First-principles data

At the PBE-D4 level, K on framework Ga in siliceous CHA zeolite with 0 Ge shows a N2 binding energy of 28.9 kJ mol⁻¹, a CO2 binding energy of 45.7 kJ mol⁻¹ and a limiting pore aperture of 3.5 Å.